Calculated properties

* (2×1)-reconstructed Ge(100) surface with each dimer atom capped by one H, surface Ge atom (bonded to 3 Ge, and to Mo of the adsorbate; level with the adsorbate-free surface's top heavy atom) beside the adsorbed product of the step Ge-H* + MoO2Cl2 → Ge-MoO2Cl* + HCl, coverage 0.78 per nm²: r2SCAN ΔSCF on r2SCAN+rVV10 geometries (remark: its lab check passed, but had no case like this; a 3p hole stands in for the 3d one; the product may have lower forms) binding energy Eb of the germanium 3d5/2 level with respect to the vacuum level of the surface without adsorbates (calibrated to one measured line) 33.62 eV, Ge 3d5/2 CLS relative to the substrate component -0.04 eV, Ge 3d5/2 XPS shift due to initial-state effects, measured from the substrate's own peak -0.09 eV, ΔBE_final(Ge 3d5/2) vs. substrate peak 0.05 eV